When Sr₄Zn (Cmcm) is calculated with r2SCAN, the magnetic moment is 0.0 Bohr magnetons per atom.